{"formula": "NbSnS4", "sg": "P-3m1", "case": "Ga replacing Sn, 1 of 4 replaced", "xc": "PBE+D3(BJ)", "density of states within about 0.4 eV of the Fermi level [states/eV per atom]": 0.438}
{"formula": "YAgGe", "sg": "P31m", "xc": "DFT-PBE", "density of states within about 0.4 eV of the Fermi level [states/eV per atom]": 0.183}
{"formula": "Ti2HfCN2", "sg": "P-3m1", "xc": "WC", "density of states within about 0.4 eV of the Fermi level [states/eV per atom]": 0.323}
{"formula": "TiP-type ZrAs", "sg": "P63/mmc", "case": "Pb substituting for As (site 2 of 2), 1 in 16", "xc": "DFT-PBE", "density of states within about 0.4 eV of the Fermi level [states/eV per atom]": 0.377}
{"formula": "InGa2Bi3", "sg": "P3m1", "xc": "PBE+D3(BJ)", "remark": "doubtful", "density of states within about 0.4 eV of the Fermi level [states/eV per atom]": 0.157}
{"formula": "Nb7MoN8", "sg": "Pmm2", "xc": "DFT-PBEsol", "density of states within about 0.4 eV of the Fermi level [states/eV per atom]": 0.226}
{"formula": "HfTiN2", "sg": "P4/mmm", "case": "neutral H in an interstitial position, periodic cell with 32 atoms", "xc": "DFT-PBEsol", "density of states within about 0.4 eV of the Fermi level [states/eV per atom]": 0.392}
{"formula": "B2 CoAl", "sg": "Pm-3m", "case": "neutral Co vacancy defect, periodic cell with 32 atoms", "xc": "DFT (LDA)", "density of states within about 0.4 eV of the Fermi level [states/eV per atom]": 0.470}
{"formula": "In2Ga2PSb3", "sg": "R3m", "case": "Pb substituting for Ga (next to 3 P and 1 Sb), 25% Pb", "xc": "DFT-PBEsol", "density of states within about 0.4 eV of the Fermi level [states/eV per atom]": 0.185}
{"formula": "WTi3C4", "sg": "R-3m", "case": "Ta substituting for Ti (site 2 of 2), 1 in 12", "xc": "DFT-PBEsol", "density of states within about 0.4 eV of the Fermi level [states/eV per atom]": 0.305}
{"formula": "ScGa2", "sg": "Fd-3m", "xc": "DFT-PBE", "density of states within about 0.4 eV of the Fermi level [states/eV per atom]": 0.459}
{"formula": "elpasolite Rb2KVF6", "case": "O replacing F, 8.33% O doping", "xc": "DFT-PBEsol", "remark": "doubtful", "density of states within about 0.4 eV of the Fermi level [states/eV per atom]": 0.264, "spin polarisation near the Fermi level [%]": 99.48}
{"formula": "δ-Ni2Si", "case": "neutral Ni vacancy defect (site 1 of 2), periodic cell with 24 atoms", "xc": "DFT-r2SCAN", "density of states within about 0.4 eV of the Fermi level [states/eV per atom]": 0.397}
{"formula": "CoAl7", "sg": "P-6m2", "xc": "WC", "density of states within about 0.4 eV of the Fermi level [states/eV per atom]": 0.488, "spin polarisation near the Fermi level [%]": -6.68, "largest spin moment on one atom [μB]": 0.437}
{"formula": "AgSb2AlTe5", "sg": "P3m1", "case": "Zn replacing Al, 1 of 4 replaced", "xc": "DFT (LDA)", "density of states within about 0.4 eV of the Fermi level [states/eV per atom]": 0.276}
{"formula": "InGaTe2", "sg": "Pm", "case": "Cd replacing In (site 1 of 3), 8.33% Cd doping", "xc": "DFT-r2SCAN", "density of states within about 0.4 eV of the Fermi level [states/eV per atom]": 0.356}
{"formula": "Sn2SSeTe2", "sg": "P3m1", "case": "Sb replacing Te (site 2 of 2), 1 of 8 replaced", "xc": "PBE+D3(BJ)", "density of states within about 0.4 eV of the Fermi level [states/eV per atom]": 0.468}
{"formula": "FeS", "sg": "P4/nmm", "case": "Sb replacing S, 25% Sb doping", "xc": "LDA (VWN)", "density of states within about 0.4 eV of the Fermi level [states/eV per atom]": 0.847}
{"formula": "Fe3CoNi2Sn6", "sg": "Cmmm", "xc": "DFT-PBE", "density of states within about 0.4 eV of the Fermi level [states/eV per atom]": 0.709, "spin polarisation near the Fermi level [%]": -10.29, "largest spin moment on one atom [μB]": 2.179, "energy of mixing from FeCoSn2 and FeNiSn2 in the P6/mmm structure [meV/atom]": -2.518}
{"formula": "CaAu2Cd", "sg": "Fm-3m", "xc": "LAK", "density of states within about 0.4 eV of the Fermi level [states/eV per atom]": 0.353}
{"formula": "WC-type NbN", "case": "+0.75% biaxial strain in the (0001) plane", "xc": "TPSS", "density of states within about 0.4 eV of the Fermi level [states/eV per atom]": 0.115}
{"formula": "Au6InSn", "sg": "P4/mmm", "xc": "DFT (LDA)", "density of states within about 0.4 eV of the Fermi level [states/eV per atom]": 0.329}
{"formula": "TaMoS3Te", "sg": "P3m1", "case": "neutral Te vacancy, 24-atom cell", "xc": "DFT (LDA)", "remark": "doubtful", "density of states within about 0.4 eV of the Fermi level [states/eV per atom]": 0.478}
{"formula": "CaCuP", "sg": "P63/mmc", "xc": "RPBE", "remark": "doubtful", "density of states within about 0.4 eV of the Fermi level [states/eV per atom]": 0.127}
{"formula": "Co3NiFe4", "sg": "Im-3m", "xc": "DFT-PBE", "density of states within about 0.4 eV of the Fermi level [states/eV per atom]": 0.917, "spin polarisation near the Fermi level [%]": -65.70, "largest spin moment on one atom [μB]": 2.797}
{"formula": "NbRu3Al2", "sg": "Cmmm", "case": "neutral antisite Nb on the Ru sublattice (14-fold site), periodic cell with 24 atoms", "xc": "DFT-PBEsol", "density of states within about 0.4 eV of the Fermi level [states/eV per atom]": 0.375}
{"formula": "SrCaIr3O8", "sg": "R3m", "case": "neutral Ir vacancy, 26-atom cell", "xc": "DFT-r2SCAN", "density of states within about 0.4 eV of the Fermi level [states/eV per atom]": 0.591}
{"formula": "Li5In4", "sg": "P-3m1", "xc": "vdW-DF", "density of states within about 0.4 eV of the Fermi level [states/eV per atom]": 0.173}
{"formula": "Sn4S7Te", "sg": "P3m1", "case": "Al replacing Sn (site 4 of 4), 25% Al doping", "xc": "PBE+D3(BJ)", "density of states within about 0.4 eV of the Fermi level [states/eV per atom]": 0.316}
{"formula": "nickeline (NiAs)", "sg": "P6_3/mmc", "case": "neutral antisite As on the Ni sublattice, periodic cell with 32 atoms", "xc": "DFT-r2SCAN", "density of states within about 0.4 eV of the Fermi level [states/eV per atom]": 0.495}
{"formula": "Pt2CuIn", "sg": "P4/mmm", "xc": "DFT-PBE", "density of states within about 0.4 eV of the Fermi level [states/eV per atom]": 0.281}
{"formula": "YCu", "sg": "Pm-3m", "xc": "WC", "density of states within about 0.4 eV of the Fermi level [states/eV per atom]": 0.726}